DFT results

Crystal  Symmetry  Case  Theory  Remark  Surface formation energy [J/m²]
Ca4SiTe2  Cc  (131) surface  DFT-r2SCAN  may be polar  0.61
TlLaO3  P6_3cm  (10-10) facet  DFT-r2SCAN  -  0.83
Ca4Ti3O10  Pmc2_1  (001) facet  DFT-r2SCAN  -  1.15
AgRh2O4  R-3m  (0001) surface  r2SCAN+rVV10  -  0.27
ZnHfN2  P3m1  (01-13) facet  r2SCAN+rVV10  may be polar  2.07
BaZnH4  Pnma  (110) facet  DFT-r2SCAN  -  0.47
Ti3Mo4  R-3m  (01-15) surface  DFT-r2SCAN  -  2.58
RhPdAuIn2  Pmc21  (112) surface  r2SCAN+rVV10  -  1.32
Na16Hg3Te8  R-3m  (01-15) surface  DFT-r2SCAN  -  0.24
CaGaAlSiN4  P3_1  (10-11) facet  DFT-r2SCAN  may be polar  2.23
Ag3SnGe4P6  I-42m  (111) surface  DFT-r2SCAN  may be polar  0.82
MgSc8(SH)6Se2S8  C2  (010) facet  DFT-r2SCAN  -  0.45
VNi2Be  P4/mmm  (001) surface, no spin  DFT-r2SCAN  -  2.59
LiCa2I2Cl2F  P-1  (001) facet  r2SCAN+rVV10  -  0.07
Co2Ge  Pnma  (210) surface  DFT-r2SCAN  -  1.41
OsInGa2  Pmn2_1  (101) facet  r2SCAN+rVV10  may be polar  1.63